When a Br atom (bonded to Hf, and to Ru of the surface) of intact adsorbed HfBr4 on Ru(0001) surface with a 1/4 ML p(2×2) oxygen adlayer in hcp hollow sites (coverage 0.99 per nm²) is calculated with r2SCAN ΔSCF on r2SCAN+rVV10 geometries (remark: not checked against measurements; partly dissociated, with a bond stretched by over 18%; a bond of the surface opens), the core-level Br 3d5/2 binding-energy shift (relative to Br bonded to Hf in gaseous HfBr4, after adding the adsorbate-free surface's work function) is -1.97 eV, the initial-state part of the Br 3d5/2 shift (relative to Br bonded to Hf in gaseous HfBr4, after adding the adsorbate-free surface's work function) is 0.45 eV and the final-state (screening) part of the Br 3d5/2 shift (relative to Br bonded to Hf in gaseous HfBr4, after adding the adsorbate-free surface's work function) is -2.42 eV.
We ran r2SCAN ΔSCF on r2SCAN+rVV10 geometries on a Br atom (bonded to Al; accepting an H bond from O; one of 3 alike) of intact adsorbed AlBr3 on hydroxylated α-Al2O3(0001) surface with 15.3 bridging OH groups per nm² (coverage 0.73 per nm²) (remark: not checked against measurements) and found that its core-level Br 3d5/2 binding-energy shift (relative to Br bonded to Al in gaseous AlBr3) is -4.20 eV, its initial-state part of the Br 3d5/2 shift (relative to Br bonded to Al in gaseous AlBr3) is -3.16 eV and its final-state (screening) part of the Br 3d5/2 shift (relative to Br bonded to Al in gaseous AlBr3) is -1.04 eV.